{"compound": "the gas-phase reaction SnH2(NMe2)2 → SnH2(NMe2) + NMe2", "method": "a collision-limit estimate on r²SCAN-D4//PBE0-D3(BJ)", "remark": "not checked against measurements", "upper bound on log10(k∞/s⁻¹) at 200 °C": -2.6, "upper bound on log10(k∞/s⁻¹) at 300 °C": 1.4, "upper bound on log10(k∞/s⁻¹) at 400 °C": 4.1}
{"compound": "gas-phase reaction TaCl3(OH)2 → TaCl3(OH) + OH", "method": "a collision-limit estimate on r²SCAN-D4//PBE0-D3(BJ)", "remark": "not checked against measurements", "upper bound on log10(k∞/s⁻¹) at 200 °C": -29.7, "upper bound on log10(k∞/s⁻¹) at 300 °C": -21.3, "upper bound on log10(k∞/s⁻¹) at 400 °C": -15.4}
{"compound": "gas-phase reaction GaHMe2 → GaHMe + Me", "method": "a collision-limit estimate on ωB97M(2)//PBE0-D3(BJ)", "remark": "not checked against measurements", "upper bound on log10(k∞/s⁻¹) at 200 °C": -17.3, "upper bound on log10(k∞/s⁻¹) at 300 °C": -11.1, "upper bound on log10(k∞/s⁻¹) at 400 °C": -6.7}
{"compound": "the gas-phase reaction AlCl2(dmae) → AlCl2 + dmae", "system": "dmae: 2-dimethylaminoethoxo", "method": "a collision-limit estimate on r²SCAN-D4//PBE0-D3(BJ)", "remark": "not checked against measurements", "upper bound on log10(k∞/s⁻¹) at 200 °C": -39.4, "upper bound on log10(k∞/s⁻¹) at 300 °C": -28.9, "upper bound on log10(k∞/s⁻¹) at 400 °C": -21.5}
{"compound": "gas-phase reaction ZnMe(O2CH) → ZnMe + O2CH", "method": "a collision-limit estimate on ωB97M-V//PBE0-D3(BJ)", "remark": "not checked against measurements", "upper bound on log10(k∞/s⁻¹) at 200 °C": -31.6, "upper bound on log10(k∞/s⁻¹) at 300 °C": -22.9, "upper bound on log10(k∞/s⁻¹) at 400 °C": -16.7}
{"compound": "gas-phase reaction WOCl4(PH3) → WOCl4 + PH3", "method": "a collision-limit estimate on CCSD(T)//PBE0-D3(BJ)", "remark": "not checked against measurements", "upper bound on log10(k∞/s⁻¹) at 200 °C": 12.8}
{"compound": "gas-phase reaction BMe2(O2CH) → BMe2 + O2CH", "method": "a collision-limit estimate on PBE0-D3(BJ)", "remark": "not checked against measurements", "upper bound on log10(k∞/s⁻¹) at 200 °C": -37.4, "upper bound on log10(k∞/s⁻¹) at 300 °C": -27.3, "upper bound on log10(k∞/s⁻¹) at 400 °C": -20.2}
{"compound": "gas-phase reaction BMe2(OtBu) → BMe2 + OtBu", "method": "a collision-limit estimate on ωB97M(2)//PBE0-D3(BJ)", "remark": "not checked against measurements", "upper bound on log10(k∞/s⁻¹) at 200 °C": -42.7, "upper bound on log10(k∞/s⁻¹) at 300 °C": -31.7, "upper bound on log10(k∞/s⁻¹) at 400 °C": -24.0}
{"compound": "the gas-phase reaction Sc(triaz)3 → Sc(triaz)2 + triaz", "system": "triaz: 1,3-diisopropyltriazenido", "method": "a collision-limit estimate on PBE0-D3(BJ)", "remark": "not checked against measurements; the functionals disagree widely", "upper bound on log10(k∞/s⁻¹) at 200 °C": -23.8, "upper bound on log10(k∞/s⁻¹) at 300 °C": -15.3, "upper bound on log10(k∞/s⁻¹) at 400 °C": -9.4}
{"compound": "gas-phase reaction InH2(NMe2) → InH(NMe2) + H", "method": "a collision-limit estimate on CCSD(T)//PBE0-D3(BJ)", "remark": "not checked against measurements", "upper bound on log10(k∞/s⁻¹) at 200 °C": -16.5, "upper bound on log10(k∞/s⁻¹) at 300 °C": -10.7, "upper bound on log10(k∞/s⁻¹) at 400 °C": -6.6}
{"compound": "gas-phase reaction Ti(CF3)Cl3 → TiCl3 + CF3", "method": "a collision-limit estimate on ωB97M(2)//PBE0-D3(BJ)", "remark": "not checked against measurements", "upper bound on log10(k∞/s⁻¹) at 200 °C": -2.7, "upper bound on log10(k∞/s⁻¹) at 300 °C": 1.1, "upper bound on log10(k∞/s⁻¹) at 400 °C": 3.7}
{"compound": "gas-phase reaction CHCl3 → CCl3 + H", "method": "a collision-limit estimate on CCSD(T)//PBE0-D3(BJ)", "remark": "not checked against measurements", "upper bound on log10(k∞/s⁻¹) at 200 °C": -26.3, "upper bound on log10(k∞/s⁻¹) at 300 °C": -18.7, "upper bound on log10(k∞/s⁻¹) at 400 °C": -13.4}
{"compound": "gas-phase reaction SeI → Se + I", "method": "a collision-limit estimate on PBE0-D3(BJ)", "remark": "not checked against measurements; spin-orbit coupling is treated only roughly", "upper bound on log10(k∞/s⁻¹) at 200 °C": -7.7, "upper bound on log10(k∞/s⁻¹) at 300 °C": -3.9, "upper bound on log10(k∞/s⁻¹) at 400 °C": -1.1}
{"compound": "gas-phase reaction SnHEt3 → SnHEt2 + Et", "method": "a collision-limit estimate on r²SCAN-D4//PBE0-D3(BJ)", "remark": "not checked against measurements", "upper bound on log10(k∞/s⁻¹) at 200 °C": -6.4, "upper bound on log10(k∞/s⁻¹) at 300 °C": -1.7, "upper bound on log10(k∞/s⁻¹) at 400 °C": 1.5}
{"compound": "the gas-phase reaction TaCl2(NH2)3 → TaCl(NH2)3 + Cl", "method": "a collision-limit estimate on CCSD(T)//PBE0-D3(BJ)", "remark": "not checked against measurements", "upper bound on log10(k∞/s⁻¹) at 200 °C": -27.7, "upper bound on log10(k∞/s⁻¹) at 300 °C": -19.8, "upper bound on log10(k∞/s⁻¹) at 400 °C": -14.2}
{"compound": "gas-phase reaction InCl2(StBu) → InCl2 + StBu", "method": "a collision-limit estimate on ωB97M-V//PBE0-D3(BJ)", "remark": "not checked against measurements", "upper bound on log10(k∞/s⁻¹) at 200 °C": -11.9, "upper bound on log10(k∞/s⁻¹) at 300 °C": -6.3, "upper bound on log10(k∞/s⁻¹) at 400 °C": -2.4}
{"compound": "the gas-phase reaction BiCl2(OEt) → BiCl2 + OEt", "method": "a collision-limit estimate on PBE0-D3(BJ)", "remark": "not checked against measurements", "upper bound on log10(k∞/s⁻¹) at 200 °C": -6.7, "upper bound on log10(k∞/s⁻¹) at 300 °C": -2.1, "upper bound on log10(k∞/s⁻¹) at 400 °C": 1.2}
{"compound": "gas-phase reaction GeMe3(tBu) → GeMe3 + tBu", "method": "a collision-limit estimate on CCSD(T)//PBE0-D3(BJ)", "remark": "not checked against measurements", "upper bound on log10(k∞/s⁻¹) at 200 °C": -13.8, "upper bound on log10(k∞/s⁻¹) at 300 °C": -7.9, "upper bound on log10(k∞/s⁻¹) at 400 °C": -3.7}
{"compound": "the gas-phase reaction [GaFCl2]2 → 2 GaFCl2", "method": "a collision-limit estimate on ωB97M(2)//PBE0-D3(BJ)", "remark": "not checked against measurements", "upper bound on log10(k∞/s⁻¹) at 200 °C": 2.1, "upper bound on log10(k∞/s⁻¹) at 300 °C": 5.1, "upper bound on log10(k∞/s⁻¹) at 400 °C": 7.3}
{"compound": "gas-phase reaction Zr(tBu)(NMe2)3 → Zr(NMe2)3 + tBu", "method": "a collision-limit estimate on r²SCAN-D4//PBE0-D3(BJ)", "remark": "not checked against measurements", "upper bound on log10(k∞/s⁻¹) at 200 °C": -4.7, "upper bound on log10(k∞/s⁻¹) at 300 °C": -0.4, "upper bound on log10(k∞/s⁻¹) at 400 °C": 2.7}
{"compound": "the gas-phase reaction GeMe3(SiH3) → GeMe3 + SiH3", "method": "a collision-limit estimate on PBE0-D3(BJ)", "remark": "not checked against measurements", "upper bound on log10(k∞/s⁻¹) at 200 °C": -14.7, "upper bound on log10(k∞/s⁻¹) at 300 °C": -8.9, "upper bound on log10(k∞/s⁻¹) at 400 °C": -4.9}
{"compound": "the gas-phase reaction [Ga(NEt2)]2 → 2 Ga(NEt2)", "method": "a collision-limit estimate on CCSD(T)//PBE0-D3(BJ)", "remark": "not checked against measurements", "upper bound on log10(k∞/s⁻¹) at 200 °C": 9.6, "upper bound on log10(k∞/s⁻¹) at 300 °C": 11.3, "upper bound on log10(k∞/s⁻¹) at 400 °C": 12.4}
{"compound": "gas-phase reaction SbH2Ph → SbH2 + Ph", "method": "a collision-limit estimate on ωB97M-V//PBE0-D3(BJ)", "remark": "not checked against measurements", "upper bound on log10(k∞/s⁻¹) at 200 °C": -12.8, "upper bound on log10(k∞/s⁻¹) at 300 °C": -7.5, "upper bound on log10(k∞/s⁻¹) at 400 °C": -3.8}
{"compound": "gas-phase reaction Zr(NCO)(OMe)3 → Zr(OMe)3 + NCO", "method": "a collision-limit estimate on ωB97M-V//PBE0-D3(BJ)", "remark": "not checked against measurements", "upper bound on log10(k∞/s⁻¹) at 200 °C": -36.3, "upper bound on log10(k∞/s⁻¹) at 300 °C": -26.6, "upper bound on log10(k∞/s⁻¹) at 400 °C": -19.7}
{"compound": "gas-phase reaction GaMe2(OtBu) → GaMe2 + OtBu", "method": "a collision-limit estimate on ωB97M(2)//PBE0-D3(BJ)", "remark": "not checked against measurements", "upper bound on log10(k∞/s⁻¹) at 200 °C": -25.9, "upper bound on log10(k∞/s⁻¹) at 300 °C": -18.0, "upper bound on log10(k∞/s⁻¹) at 400 °C": -12.5}
{"compound": "gas-phase reaction CuCl(NH3) → CuCl + NH3", "method": "a collision-limit estimate on ωB97M(2)//PBE0-D3(BJ)", "remark": "not checked against measurements", "upper bound on log10(k∞/s⁻¹) at 200 °C": -3.9, "upper bound on log10(k∞/s⁻¹) at 300 °C": -0.2, "upper bound on log10(k∞/s⁻¹) at 400 °C": 2.3}
{"compound": "gas-phase reaction Sc(nacnac)3 → Sc(nacnac)2 + nacnac", "system": "nacnac: N,N'-dimethyl-2,4-pentanediiminato", "method": "a collision-limit estimate on ωB97M(2)//PBE0-D3(BJ)", "remark": "not checked against measurements; the functionals disagree widely", "upper bound on log10(k∞/s⁻¹) at 200 °C": -26.5, "upper bound on log10(k∞/s⁻¹) at 300 °C": -18.0, "upper bound on log10(k∞/s⁻¹) at 400 °C": -12.1}
{"compound": "the gas-phase reaction Al(iPr)3 → Al(iPr)2 + iPr", "method": "a collision-limit estimate on CCSD(T)//PBE0-D3(BJ)", "remark": "not checked against measurements", "upper bound on log10(k∞/s⁻¹) at 200 °C": -13.1, "upper bound on log10(k∞/s⁻¹) at 300 °C": -7.3, "upper bound on log10(k∞/s⁻¹) at 400 °C": -3.3}
{"compound": "gas-phase reaction Ga(SiCl3)Cl2 → GaCl2 + SiCl3", "method": "a collision-limit estimate on PBE0-D3(BJ)", "remark": "not checked against measurements", "upper bound on log10(k∞/s⁻¹) at 200 °C": -10.6, "upper bound on log10(k∞/s⁻¹) at 300 °C": -5.4, "upper bound on log10(k∞/s⁻¹) at 400 °C": -1.8}
{"compound": "gas-phase reaction AlEtCl2 → AlCl2 + Et", "method": "a collision-limit estimate on ωB97M-V//PBE0-D3(BJ)", "remark": "not checked against measurements", "upper bound on log10(k∞/s⁻¹) at 200 °C": -17.6, "upper bound on log10(k∞/s⁻¹) at 300 °C": -11.2, "upper bound on log10(k∞/s⁻¹) at 400 °C": -6.7}
{"compound": "gas-phase reaction ZnH(SiH3) → Zn(SiH3) + H", "method": "a collision-limit estimate on CCSD(T)//PBE0-D3(BJ)", "remark": "not checked against measurements", "upper bound on log10(k∞/s⁻¹) at 200 °C": -19.3, "upper bound on log10(k∞/s⁻¹) at 300 °C": -13.0, "upper bound on log10(k∞/s⁻¹) at 400 °C": -8.5}
{"compound": "gas-phase reaction Ir(thd)(cod) → Ir(cod) + thd", "system": "cod: 1,5-cyclooctadiene, thd: 2,2,6,6-tetramethyl-3,5-heptanedionato", "method": "a collision-limit estimate on PBE0-D3(BJ)", "remark": "not checked against measurements", "upper bound on log10(k∞/s⁻¹) at 200 °C": -31.9, "upper bound on log10(k∞/s⁻¹) at 300 °C": -22.3, "upper bound on log10(k∞/s⁻¹) at 400 °C": -15.6}